Simulation summary

formula, space group, case, method, result
Li3Cr3V2S8, P-3m1, transition: Curie, "r2SCAN+rVV10 fit to orders, mean field", mean-field Curie temperature by the fit to orders 761 K
FeMnLaSrO6, R3, transition: Curie, r2SCAN+U fit to orders, mean-field Curie temperature by the fit to orders 314 K; Curie-Weiss temperature by the fit to orders 246 K; magnon bandwidth by the fit to orders 115 meV
Cr2SrBa2O8, P1, -, "r2SCAN+U fit to orders, mean field", mean-field Curie temperature by the fit to orders 27 K
double perovskite lanthanum cobalt manganite, P2_1/c, -, "r2SCAN+U fit to orders, mean field", mean-field Curie temperature by the fit to orders 358 K
chromium(III) oxychloride, Pmmn, transition: Curie, "r2SCAN+U fit to orders, mean field", mean-field Curie temperature by the fit to orders 131 K
MoCrO4, Cmmm, transition: Curie, "PBE+U fit to orders, mean field", mean-field Curie temperature by the fit to orders 304 K
Cr4InAgSe8, F-43m, -, "r2SCAN fit to orders, mean field", mean-field Curie temperature by the fit to orders 356 K
KNiCrF6, F-43m, transition: Curie, r2SCAN+U fit to orders, mean-field Curie temperature by the fit to orders 141 K; Curie-Weiss temperature by the fit to orders 130 K; magnon bandwidth by the fit to orders 62 meV; spin-wave stiffness by the fit to orders 68 meV Å²
Cr2AgSe3Br, Ima2, -, "r2SCAN fit to orders, mean field", mean-field Curie temperature by the fit to orders 409 K
γ-manganese dioxide, C2/m, transition: Curie, "r2SCAN+U fit to orders, mean field", mean-field Curie temperature by the fit to orders 144 K
NbTiCr2O8, Imm2, transition: Curie, "PBE+U fit to orders, mean field", mean-field Curie temperature by the fit to orders 416 K
VCrF6, R-3, transition: Curie, "r2SCAN+rVV10 fit to orders, mean field", mean-field Curie temperature by the fit to orders 62 K